Simulation summary

When a Co atom (bonded to 7 C) of intact adsorbed CoCp(CO)2 on clean MgO(100) slab (surface coverage 0.71 nm⁻²) is calculated with r²SCAN ΔSCF on r²SCAN+rVV10 geometries (remark: not checked against measurements; less sure for a transition metal in a compound), the initial-state part of the Co 2p3/2 shift (relative to Co bonded to 7 C in gaseous CoCp(CO)2) is 0.70 eV.